{"compound": "CsBO2", "space_group": "R-3c", "system": "(01-12) surface", "method": "r²SCAN+rVV10", "surface energy [J/m2]": 0.30}